Computed values

Formula & Space group & Theory & Energy below which phonons contribute half of the electrical resistivity at 77 K [meV] \\
\hline
MgTaRuRh & F-43m & r²SCAN & 20 \\
hexagonal intermetallic Mg$_{2}$Ga & #190 & r²SCAN & 7.9 \\